Simulation summary

Within PBE+D3(BJ), an atomically thin sheet of BN is found to have an ionization potential of 5.8 eV.

Within r2SCAN meta-GGA, an atomically thin sheet of InSe is found to have an ionization potential of 6.2 eV.